Computed values

Formula, Case, Method, Remark, Interatomic distance from the attacked Na center to the leaving-group O [Å], Separation between the Na under attack and the incoming molecule's O [Å], Separation of the migrating hydrogen from the molecule-derived oxygen [Å], Separation between the departing oxygen and the hydrogen being transferred [Å]
a-Na₂Si₂O₅, "reaction Na-O + H2O → Na-OH + H-O of one molecule with one Na-O bond, at one 2.2 Å bond picked for a low transition state and for a low product, with the attacked Na bonded to 3 O, and the leaving O to 1 Si and 2 Na at angles of 87° and 145° to the bond, with the molecule beside it, before it reacts", r2SCAN+rVV10, a learned potential made the glass; other bonds change too, 3.44, 2.30, 1.05, 1.47